{"compound": "non-crystalline InGaZnO4 formed by cooling at 270 kelvin per picosecond", "system": "In atom (bonded to 5 O; to 6 O without the defect; 2.79 Å from the defect) at an O vacancy holding one H (charge +1; as H on metal; the missing O was bonded to 2 In, 1 Ga and 1 Zn; nearest metals In at 2.0 Å, Zn at 2.2 Å, In at 2.8 Å, Ga at 3.3 Å and Ga at 3.5 Å)", "method": "LAK on r²SCAN geometries", "remark": "such values missed their lab check, which had only other elements; a learned potential made the glass; includes a lasting rearrangement of the glass", "C_Q (e²qQ/h) of ¹¹⁵In [MHz]": -121}
{"compound": "Ta(NtBu)(NEt2)3 adsorbed on Ru(0001), with a full layer of H in fcc hollows", "system": "non-dissociative adsorption, θ = 0.63 nm⁻²", "method": "r²SCAN+rVV10", "remark": "at best metastable, as a reacted form is lower in r2SCAN+rVV10", "net atoms-in-molecules (Bader) charge on the adsorbate [e]": 0.08, "adsorption-induced work function change [eV]": -0.62}